Simulation summary

When O substituting for N in MoN in Pm-3m (1 in 12) is calculated with PBEsol, the density of electronic states g(E) within roughly 0.4 eV on either side of the Fermi level is 0.383 states/eV per atom.
When a (110)-oriented surface of HOSeY in P2₁/m (thickness t = 12.5 Å) is calculated with HISS, the calculated min. direct gap is 2.990 eV.
We ran r2SCAN+rVV10 on a (110)-oriented surface of Au₂NiZn₃ in P4/mmm (thickness t = 8.5 Å) and found that its γ_surf is 1.41 J/m^2.
When Ta substituting for Zr in Zr2Pd9Al in P4/mmm (1 in 4) is calculated with r2SCAN+SOC, the density of electronic states g(E) within roughly 0.4 eV on either side of the Fermi level is 0.151 states/eV per atom.